DFT results

Within PBEsol, S at the Σ9 (221)[1-10] symmetric tilt grain boundary in fcc Ir (1.13 solute atoms per nm²) (remark: the same calculation in r2SCAN missed its lab check) is found to have a segregation energy at the most stable site, relative to the most stable site in bulk Ir (negative = bound) of -1.48 eV.